DFT results

Within LAK on r2SCAN geometries, an In atom (bonded to 5 O; 3.40 Å from the defect) at an O vacancy holding one H (charge +1; as H on metal; the missing O was bonded to 2 In and 1 Ga; nearest metals Ga at 1.8 Å, In at 2.3 Å, In at 2.4 Å, Ga at 3.3 Å and In at 3.4 Å) in amorphous InGaZnO4 of low density (5.24 g/cm³) (remark: such values missed their lab check, which had only other elements; a learned potential made the glass; the sign means little, as η is near 1) is found to have a ¹¹⁵In quadrupolar coupling constant C_Q of -151 MHz.